Computed values

According to r2SCAN, an O atom (neighbours Ga at 1.84 Å (which has 3 O), Ga at 1.89 Å (4 O), In at 2.19 Å (5 O); 2.79 Å from the defect) at an O vacancy (charge +1; the missing O was bonded to 1 In, 1 Ga and 2 Zn; nearest metals Ga at 1.8 Å, In at 2.1 Å, Zn at 2.3 Å, Zn at 2.5 Å and In at 3.6 Å) in non-crystalline InGaZnO4 formed by cooling at 270 kelvin per picosecond (remark: a learned potential made the glass; this form is never the stable one in HSE06) has a s-orbital spin population in the atom's PAW sphere of 0.007 electrons and an α minus β p-electron population in the atom's PAW sphere of 0.043 electrons.